DFT results

| Formula | Symmetry | Theory | Remark | E_mix (ref. La₃TaO₇ and Y₃TaO₇, both Cmcm) [meV per atom] |
|---|---|---|---|---|
| Ta₂YLa₅O₁₄ | C2/m | WC | doubtful: it includes the strain energy of another functional's geometry | 23.48 |
| Ta₂Y₅LaO₁₄ | C2/m | WC | doubtful: it includes the strain energy of another functional's geometry | -18.47 |